ordered W0.25Mo0.75Se2 (space group No. 187) by r²SCAN shifted to the HSE06 gap with spin–orbit coupling => theoretical onset above band gap 0.36 eV, onset of direct absorption at 10 per μm 2.04 eV, direct absorption at 589 nm 12 per μm, efficiency of an ideal solar cell 0.5 μm thick by direct absorption 22.1 %
Tl2CuVCl6 (space group No. 164) by r²SCAN+U+rVV10 shifted to the HSE06 gap => theoretical onset above band gap 0.08 eV, onset of direct absorption at 10 per μm 1.91 eV, direct absorption at 589 nm 4.9 per μm, efficiency of an ideal solar cell 0.5 μm thick by direct absorption 20.6 %
MnInCl2F (space group No. 123) by r²SCAN+U shifted to the HSE06 gap => theoretical onset above band gap 0.16 eV, onset of direct absorption at 10 per μm 4.03 eV, direct absorption at 589 nm 0.00 per μm, efficiency of an ideal solar cell 0.5 μm thick by direct absorption 8.5 %
EuBe3O4 (space group No. 190) by r²SCAN shifted to the HSE06 gap => theoretical onset above band gap 0.37 eV, onset of direct absorption at 10 per μm 2.95 eV, direct absorption at 589 nm 0.00 per μm, efficiency of an ideal solar cell 0.5 μm thick by direct absorption 7.2 %